Simulation summary

A C atom (in C3H5O2; bonded to 2 H and 2 C) of reacted EtCOOH (split into C3H5O2 (on Hf) and H (on O)) on bare monoclinic HfO2(-111) (coverage 0.76 per nm²) was studied in PBEsol ΔSCF on r2SCAN+rVV10 geometries (remark: its lab check passed, but had no case like this; other products may be lower), where its core-level C 1s binding energy (from the vacuum level of the adsorbate-free surface, calibrated to one measured line) equals 290.49 eV.

Within HSE06 ΔSCF on r2SCAN+rVV10 geometries, a C atom (in C4H10Ga; bonded to 2 H, C and Ga; one of 2 alike) of reacted GaEt3 (split into C4H10Ga (on Al and N) and C2H5 (on Al)) on clean AlN(101̄0) (coverage 1.08 per nm²) (remark: its lab check passed, but had no case like this; other products may be lower) is found to have a core-level C 1s binding energy (from the vacuum level of the adsorbate-free surface, calibrated to one measured line) of 289.34 eV.

Within PBEsol ΔSCF on r2SCAN+rVV10 geometries, a C atom (bonded to H and 2 C, and to 2 Ru of the surface) of intact adsorbed CoCp2 on clean RuAl(110) (coverage 1.00 per nm²) (remark: its lab check passed, but had no case like this; partly dissociated, with a bond stretched by over 18%; may be in another magnetic state; at best metastable, as a reacted form is lower) is found to have a core-level C 1s binding energy (from the Fermi level, calibrated to one measured line) of 284.90 eV.

A C atom (bonded to 2 H, C and Zn, and to Al of the surface) of intact adsorbed ZnEt2 on bare amorphous Al2O3 (coverage 0.90 per nm²) was studied in PBEsol ΔSCF on r2SCAN+rVV10 geometries (remark: its lab check passed, but had no case like this; one small patch, and a learned potential made the glass; at best metastable, as a reacted form is lower; a bond of the surface opens), where its core-level C 1s binding energy (from the vacuum level of the adsorbate-free surface, calibrated to one measured line) equals 289.85 eV.

A C atom (in a molecule with no bond to the surface; bonded to 2 H and 2 C; one of 2 alike) of intact adsorbed BuOH on α-cristobalite SiO2(101) with 2.4 OSiMe3 and 2.4 OH per nm² (coverage 0.61 per nm²) was studied in PBEsol ΔSCF on r2SCAN+rVV10 geometries (remark: its lab check passed, but had no case like this; one of several forms of this termination), where its core-level C 1s binding energy (from the vacuum level of the adsorbate-free surface, calibrated to one measured line) equals 289.43 eV.

Within HSE06 ΔSCF on r2SCAN+rVV10 geometries, a C atom (in C2H6In; bonded to 3 H and In; one of 2 alike) of the adsorbed product of the step O-H* + InMe3 → O-InMe2* + CH4 on hydroxylated hexagonal La2O3(0001), with 10.0 OH per nm² (coverage 0.83 per nm²) (remark: its lab check passed, but had no case like this; one of several forms of this termination; the surface is metastable, as it has a lower form; the product may have lower forms; a little less sure, as it converged slowly) is found to have a core-level C 1s binding energy (from the vacuum level of the adsorbate-free surface, calibrated to one measured line) of 288.06 eV.

A C atom (bonded to N and 2 C, and to W of the surface; C-N 1.41 Å, C-C 1.42 to 1.45 Å, C-surface W 2.20 Å) of intact adsorbed benzotriazole on bare W(110) (coverage 0.88 per nm²) was studied in r2SCAN ΔSCF on r2SCAN+rVV10 geometries (remark: its lab check passed, but had no case like this), where its core-level C 1s binding energy (from the Fermi level, calibrated to one measured line) equals 285.43 eV.

A C atom (in C9H24N3Ti; bonded to 3 H and N; C-N 1.44 Å) of reacted Ti(NEtMe)4 (split into C9H24N3Ti (on Si and Ti) and C3H8N (on Ti)) on clean C54 TiSi₂(001) surface (coverage 0.64 per nm²) was studied in PBEsol ΔSCF on r2SCAN+rVV10 geometries (remark: its lab check passed, but had no case like this; the thin slab distorts; the surface is metastable, as it has a lower form; other products may be lower), where its core-level C 1s binding energy (from the Fermi level, calibrated to one measured line) equals 285.71 eV.

Within RPBE ΔSCF on r2SCAN+rVV10 geometries, a C atom (bonded to 3 H and N; one of 4 alike) of intact adsorbed W(NtBu)2(NMe2)2 on bare, distorted (100) surface of cubic TaN (coverage 0.65 per nm²) (remark: its lab check passed, but had no case like this; the thin slab distorts; the surface is metastable, as it has a lower form; the slab is probably too thin, so it may be 0.4 eV off; at best metastable, as a reacted form is lower; a bond of the surface opens) is found to have a core-level C 1s binding energy (from the Fermi level, calibrated to one measured line) of 285.97 eV.

A C atom (bonded to 2 H, O and C; C-O 1.44 Å, C-C 1.51 Å; one of 2 alike) of intact adsorbed Si(OEt)4 on Mo(110)-(2×1) with 0.5 ML of O in threefold hollow sites (coverage 0.89 per nm²) was studied in PBEsol ΔSCF on r2SCAN+rVV10 geometries (remark: its lab check passed, but had no case like this; at best metastable, as a reacted form is lower; the hole is probably overscreened in this small cell), where its core-level C 1s binding energy (from the Fermi level, calibrated to one measured line) equals 286.78 eV.

A C atom (in C6H8Ru; bonded to 2 H and 2 C; one of 2 alike) of reacted (benzene)(1,3-cyclohexadiene)ruthenium (split into C6H8Ru (on O and Ru) and C6H6 (with no bond to the surface)) on Ru(0001) with a quarter monolayer of atomic oxygen adsorbed at hcp hollows in a (2×2) arrangement (coverage 0.99 per nm²) was studied in PBEsol ΔSCF on r2SCAN+rVV10 geometries (remark: its lab check passed, but had no case like this; other products may be lower), where its core-level C 1s binding energy (from the Fermi level, calibrated to one measured line) equals 284.90 eV.

A C atom (in C2H6N; bonded to 3 H and N; one of 2 alike) of reacted ZrCp(NMe2)3 (split into C9H17FN2Zr (with F from the slab, on F) and C2H6N (on Si)) on Si(100)-(2×1), with one F on each dimer atom (coverage 0.85 per nm²) was studied in r2SCAN ΔSCF on r2SCAN+rVV10 geometries (remark: its lab check passed, but had no case like this; other products may be lower), where its core-level C 1s binding energy (from the vacuum level of the adsorbate-free surface, calibrated to one measured line) equals 291.02 eV.